Q: What does rev-vdW-DF2 give for a single gallium atom substituted into the molybdenum lattice 4.4 Å beneath the (110) face?
A: The height of Ga relative to the top atomic plane of the clean surface is -4.41 Å, the off-centre displacement of the gallium atom is 0.04 Å, the distance from the gallium atom to its nearest molybdenum neighbor is 2.74 Å, the partial charge on Ga from Bader analysis is -0.16 e and the maximal displacement magnitude among host atoms is 0.05 Å.

Task: estimate the r2SCAN+rVV10 result for V_O near an interface of Hf0.5Zr0.5O2/SiO2/Si(001) (0.1 Å into the amorphous SiO2 from interface 2, the first interface of SiO2 with Hf0.5Zr0.5O2, total charge 0, reaction: the O vacancy + H2 → 2 H on its cations) (remark: one path at one site in one model; not checked against measurements).
Answer: initial-state energy relative to the isolated neutral site and gas-phase H2 0.52 eV, ETS relative to neutral site + H2(g) 0.84 eV and final-state energy relative to the isolated neutral site and gas-phase H2 -1.62 eV

Q: What does PBEsol (partly with r2SCAN force constants) + T-matrix and Boltzmann transport give for the gallium monovacancy (V_Ga) in zinc-blende GaP (space group F-43m, No. 216) (-3 charge state, 1 × 10²⁰ defects per cm³, at 300 K within the relaxation time approximation, excluding scattering by free carriers) (remark: the same calculation in r2SCAN missed its lab check on dopants that give free carriers; the defect's scattering is probably a little low; the change in the bonds probably reaches beyond the atoms calculated; from a small supercell, whose images affect the defect strongly; a lower structure may have been missed; this charge state may not be the stable one)?
A: The frequency at which the cumulative κL reaches 50% of its total is 1.2 THz and the cutoff phonon mean free path for 50% accumulation of κ_lat is 510 nm.

Q: What does r2SCAN+rVV10 give for a free-standing β-Ga2O3 (100) slab (C2/m phase) with 6 cation layers (indices based on a 12.2 × 3.0 × 5.8 Å unit cell, 2×1 supercell, coverage of 2 HCl per 35 Å² on each side) (remark: not checked against measurements; sensitive to the arrangement of H; the k-mesh can miss a band edge)?
A: The mean ionization potential (IP) of the top and bottom surfaces is 7.65 eV, the average electron affinity (EA) of the top and bottom surfaces is 4.69 eV and the calculated bandgap (counting any surface states) is 3.0 eV.

Task: estimate the HSE06 (relaxed in HSE06) result for oxygen interstitial (O_i) in a-In-Ga-Zn-O with In:Ga:Zn = 1:3:2 (site with a peroxide configuration at q = 0, O–Ga and O–In bonds of 1.89 and 2.13 Å on one O and 1.93 and 2.55 Å on the other, respectively) (remark: a learned potential made the glass; not checked against measurements, and a related check on crystals missed; one site in one model).
Answer: effective U of the defect -1.03 eV

Q: What does r2SCAN+rVV10 give for Gd-doped wurtzite Al0.83Sc0.17N with Gd on 16.7% of cation sites (zero stress, one Al32Sc8Gd8N48 special quasirandom structure (SQS)) (remark: this method missed its lab check)?
A: The k_t² is 13.8 %.

Q: What does PBE0-D3(BJ)//ωB97X-D3(BJ) give for gaseous RuF(CO) (name: carbonylfluororuthenium) (remark: not checked against measurements; an electronic state is unsure; not a one-electron transition, so may not be a spectrum's first strong band)?
A: The IP_vert is 9.60 eV.

Task: estimate the LAK on r2SCAN geometries result for an O atom (bonded to 1 In, 1 Ga and 1 Zn at 1.82 to 2.06 Å) in amorphous In-Ga-Zn oxide (In:Ga:Zn = 1:1:2) (defect-free, quenched sample 4) (remark: such values missed their lab check; a learned potential made the glass).
Answer: ¹⁷O NMR quadrupolar coupling parameter C_Q 4.24 MHz